Within r2SCAN, Hg₃Zn₃La₂Si₂ (space group #5) is found to have an energy of formation of -0.42 eV per atom.
Mg3Sc4Ru (space group P4/mmm) was studied in vdW-DF-cx (remark: doubtful: it includes the strain energy of another functional's geometry), where its energy of formation equals -0.21 eV per atom.